Calculations on Hf$_{3}$ZrAl$_{2}$ [Fmm2, no. 42] with r²SCAN yield an average QTAIM atomic volume of Hf of 20.3 Å³, an average QTAIM atomic volume of Zr of 18.2 Å³ and an average QTAIM atomic volume of Al of 21.8 Å³.

With r²SCAN, we obtain for beta-ZnP$_{2}$ [P2$_{1}$/c, no. 14] an average QTAIM atomic volume of Zn of 15.0 Å³ and an average QTAIM atomic volume of P of 21.9 Å³.

With r²SCAN, we obtain for Na$_{3}$CrV$_{2}$Se$_{6}$ [C2/m, no. 12] an average QTAIM atomic volume of Na of 9.3 Å³, an average QTAIM atomic volume of Cr of 10.8 Å³, an average QTAIM atomic volume of V of 10.9 Å³ and an average QTAIM atomic volume of Se of 31.7 Å³.

With r²SCAN, we obtain for BaLaCo$_{4}$P$_{4}$ [P4/mmm, no. 123] an average QTAIM atomic volume of Ba of 24.8 Å³, an average QTAIM atomic volume of La of 21.1 Å³, an average QTAIM atomic volume of Co of 11.6 Å³ and an average QTAIM atomic volume of P of 19.3 Å³.

With r²SCAN, we obtain for NiIrGe [Pnma, no. 62] an average QTAIM atomic volume of Ni of 10.5 Å³, an average QTAIM atomic volume of Ir of 17.3 Å³ and an average QTAIM atomic volume of Ge of 11.3 Å³.

Calculations on LiAgPd2F6 [R3] with r²SCAN yield an average QTAIM atomic volume of Li of 3.3 Å³, an average QTAIM atomic volume of Ag of 18.9 Å³, an average QTAIM atomic volume of Pd of 14.5 Å³ and an average QTAIM atomic volume of F of 13.5 Å³.

With r²SCAN, we obtain for In$_{2}$Si$_{2}$O$_{7}$ [Fd-3m, no. 227] an average QTAIM atomic volume of In of 10.9 Å³, an average QTAIM atomic volume of Si of 2.6 Å³ and an average QTAIM atomic volume of O of 11.1 Å³.

Calculations on BaCuMg$_{2}$S$_{4}$ [Cmcm, no. 63] with r²SCAN yield an average QTAIM atomic volume of Ba of 25.0 Å³, an average QTAIM atomic volume of Cu of 12.0 Å³, an average QTAIM atomic volume of Mg of 6.0 Å³ and an average QTAIM atomic volume of S of 29.1 Å³.

Calculations on C$_{32}$H$_{30}$Cl$_{4}$N$_{4}$O$_{4}$ [P-1, no. 2] with r2SCAN+rVV10 yield an average QTAIM atomic volume of C of 9.8 Å³, an average QTAIM atomic volume of H of 6.3 Å³, an average QTAIM atomic volume of O of 17.9 Å³, an average QTAIM atomic volume of N of 11.7 Å³ and an average QTAIM atomic volume of Cl of 30.7 Å³.

Calculations on Cs$_{3}$Au$_{2}$F [Cmcm, no. 63] with r²SCAN yield an average QTAIM atomic volume of Cs of 38.9 Å³, an average QTAIM atomic volume of Au of 47.9 Å³ and an average QTAIM atomic volume of F of 19.8 Å³.

Calculations on SrCo$_{3}$P$_{2}$ [C2/m, no. 12] with r²SCAN yield an average QTAIM atomic volume of Sr of 16.8 Å³, an average QTAIM atomic volume of Co of 12.2 Å³ and an average QTAIM atomic volume of P of 17.3 Å³.

Calculations on Sr$_{8}$PdBi$_{5}$ [I-4, no. 82] with r2SCAN+rVV10 yield an average QTAIM atomic volume of Sr of 22.0 Å³, an average QTAIM atomic volume of Pd of 45.0 Å³ and an average QTAIM atomic volume of Bi of 55.9 Å³.

With r²SCAN, we obtain for Ba2SrPt2 [C2/m] an average QTAIM atomic volume of Ba of 33.6 Å³, an average QTAIM atomic volume of Sr of 26.7 Å³ and an average QTAIM atomic volume of Pt of 39.5 Å³.

With r²SCAN, we obtain for Ce$_{6}$Mg$_{23}$As [Fm-3m, no. 225] an average QTAIM atomic volume of Ce of 28.4 Å³, an average QTAIM atomic volume of Mg of 24.7 Å³ and an average QTAIM atomic volume of As of 33.2 Å³.

With r²SCAN, we obtain for YMg$_{4}$Rh$_{2}$ [P4$_{2}$/mnm, no. 136] an average QTAIM atomic volume of Y of 17.9 Å³, an average QTAIM atomic volume of Mg of 7.2 Å³ and an average QTAIM atomic volume of Rh of 45.2 Å³.

With r2SCAN+rVV10, we obtain for C$_{14}$H$_{14}$N$_{4}$O$_{6}$ [P-1, no. 2] an average QTAIM atomic volume of C of 8.3 Å³, an average QTAIM atomic volume of H of 3.7 Å³, an average QTAIM atomic volume of O of 16.5 Å³ and an average QTAIM atomic volume of N of 14.2 Å³.